Calculated properties

Task: estimate the DFT-r2SCAN result for Ti3Ru2Cu (P4/mmm, #123).
Answer: density of electronic states g(E) within roughly 0.4 eV on either side of the Fermi level 0.639 states/eV per atom

Task: estimate the PET-OMat-S (machine-learned potential) result for ZnCdW2Se8 (P2, #3).
Answer: K_0 46 GPa

Task: estimate the DFT-r2SCAN result for Pd4AgSn (C2/m, #12).
Answer: unit cell dimension a 8.962 Å, length of lattice vector b 3.887 Å, unit-cell edge length c 5.816 Å, mass per unit volume 11.26 g/cm³, mean nearest-neighbor separation 2.795 Å and lattice angle β of the conventional cell 108.2 deg

Q: What does DFT-PBEsol give for a neutral F vacancy (site 6 of 6) in BaVSnF6 (P1) (27-atom cell)?
A: The M_tot per cell is 8 μB and the highest spin magnetic moment among all atomic sites is 2.019 μB.

Q: What does WC give for K6MnTe4 (P63mc)?
A: The highest spin magnetic moment among all atomic sites is 4.379 μB.

Q: What does DFT-PBEsol give for MgYRh (Pnma, #62)?
A: The lowest q = 0 optical phonon frequency ν_opt (minus sign if imaginary) is 77.74 cm-1.

Q: What does DFT-PBEsol give for NiV2O6 (Amm2)?
A: The highest spin magnetic moment among all atomic sites is 1.493 μB.

Task: estimate the DFT-PBEsol result for CoPtNi2Si5 (P3m1, #156).
Answer: average volume per atom 13.3 Å^3/atom

Q: What does DFT-PBEsol give for neutral nitrogen at an interstitial site (N_i) in Ag3In (C2/m, #12) (32-atom cell, In-rich)?
A: The E_f is 2.53 eV.

Q: What does TPSS give for a sulfur atom occupying a tellurium lattice site (S_Te) in Zn3Se2Te (P63mc, #186) (16.7% S)?
A: The computed largest E_g near the Fermi energy is 0.698 eV and the computed electronic gap between occupied and empty levels is 0.698 eV.

Q: What does MS-PBEl give for Zr2TiPtS8 (P2/m, #10)?
A: The absorption edge at α = 10 μm⁻¹ is 1.399 eV, the R at 589 nm is 39.31 %, the n(589 nm) is 4.047, the imaginary refractive index (589 nm) is 1.097, the n(193 nm) is 1.937 and the imaginary refractive index (193 nm) is 1.684.

Task: estimate the DFT-PBEsol result for a magnesium atom occupying a lithium lattice site (Mg_Li) in Rb2LiCdF6 (Fm-3m, #225) (1 in 4).
Answer: density of electronic states g(E) within roughly 0.4 eV on either side of the Fermi level 0.574 states/eV per atom

Q: What does HISS give for a neutral aluminum vacancy (V_Al) (next to 6 Al, 4 Ni and 4 Pt) in RuPtNi2Al4 (P4mm, #99) (32-atom cell)?
A: The density of electronic states g(E) within roughly 0.4 eV on either side of the Fermi level is 0.230 states/eV per atom.

Q: What does r²SCANh give for Ca2LaYAg2Te6 (C2/m, #12) (remark: doubtful: it includes the strain energy of another functional's geometry)?
A: The mixing energy relative to CaLaAgTe3 and CaYAgTe3 in the Cmcm structure is -3.525 meV/atom.

Task: estimate the WC result for the (0001) face of ordered W0.6Mo0.4 (R-3m, #166) (4.5 Å film) (remark: doubtful).
Answer: work function φ 3.53 eV

Q: What does PET-OMat-S (machine-learned potential) give for Ir2Ag3PtNi2Al8 (Amm2)?
A: The formation energy from the elements is -0.49 eV per atom.

Task: estimate the DFT-r2SCAN result for the (001) face of ScNiAl2 (Cmcm, #63) (10.0 Å film).
Answer: surface energy per unit area 2.08 J m⁻²

Task: estimate the DFT-PBEsol result for the (100) face of Fe3Al2B2 (Cmmm, #65) (5.8 Å film).
Answer: computed bandgap energy 0.00 eV

Q: What does r²SCAN+D3(BJ) give for the (100) face of Mg3SnSe4 (I-42m, #121) (6.1 Å film)?
A: The surface energy per unit area is 0.80 J m⁻².

Q: What does DFT-r2SCAN give for Ru3Ge (P63/mmc) (remark: doubtful: the average over energy may be far from the value at the Fermi level itself, and can even change the other way)?
A: The density of electronic states g(E) within roughly 0.4 eV on either side of the Fermi level is 1.268 states/eV per atom.

Q: What does DFT-r2SCAN give for PtAu (P63/mmc)?
A: The density of electronic states g(E) within roughly 0.4 eV on either side of the Fermi level is 0.624 states/eV per atom.

Task: estimate the SevenNet-0 (machine-learned potential) result for the (100) face of Sc2InN3 (P4/nmm, #129) (8.0 Å film).
Answer: surface energy per unit area 1.91 J m⁻²

Q: What does DFT-PBEsol give for the (110) face of Nb6CP2 (C2/m, #12) (12.7 Å film)?
A: The surface energy per unit area is 2.94 J m⁻².

Task: estimate the r²SCAN+SOC result for Nb substituting for Ti in a sheet of TiPtSe4 (1 in 6) (remark: doubtful: it includes the strain energy of another functional's geometry).
Answer: substitution energy 1.41 eV

Q: What does SOGGA give for a (11-20)-oriented film of Rb2K2BeAs2 (about 8 Å thick (on the ordered crystal's own axes), with Fe for the outermost Be)?
A: The highest spin magnetic moment among all atomic sites is 3.101 μB.

Q: What does DFT-r2SCAN give for GaAlPAs (P3m1, #156)?
A: The average volume per atom is 21.6 Å^3/atom.

Q: What does SevenNet-0 (machine-learned potential) give for the (10-10) face of PdNiSn2 (P-3m1, #164) (3.5 Å film)?
A: The surface energy per unit area is 0.79 J m⁻².

Q: What does DFT-PBEsol give for a cadmium atom occupying a thallium lattice site (Cd_Tl) in Tl2TeCl2Br4 (C2/m, #12) (1 in 8)?
A: The computed largest E_g near the Fermi energy is 1.514 eV and the computed electronic gap between occupied and empty levels is 0.000 eV.

Q: What does TM give for a neutral rubidium self-interstitial (Rb_i) in Rb2UO4 (I4/mmm, #139) (35-atom cell)?
A: The M_tot per cell is 1 μB and the highest spin magnetic moment among all atomic sites is 0.222 μB.

Task: estimate the AM05 result for VH4O2Cl2 (C2/m, #12) (remark: not the ground state).
Answer: highest spin magnetic moment among all atomic sites 2.707 μB

Task: estimate the PET-MAD-S 1.6 (machine-learned potential) result for Pd4CuIn (C2/m, #12).
Answer: average volume per atom 15.2 Å^3/atom

Task: estimate the DFT-HSE06 result for Sb substituting for Pb (site 3 of 5) in Pb5SnS2Te4 (Pm) (1 in 10) (remark: doubtful: it includes the strain energy of another functional's geometry).
Answer: substitution energy 1.63 eV